BiZn<sub>3</sub>Sr<sub>3</sub>As<sub>2</sub>H<sub>3</sub> (R3, no. 146) (at a pressure of 10 GPa) was studied in DFT (r2SCAN), where its average volume per atom equals 17.1 Å3/atom.
Within TM, Al<sub>3</sub>CuPt<sub>2</sub> (P4/mmm, no. 123) is found to have a N(E) within ~0.4 eV of E<sub>F</sub> of 0.289 states/eV per atom.